Calculated properties

Formula	Space group	Case	Theory	Remark	Surface energy [J/m²]
TaNb$_2$W$_3$	P4/mmm, tetragonal	(110) slab, film 9.1 angstroms in thickness	HSE03	doubtful: it includes the strain energy of another functional's geometry	3.02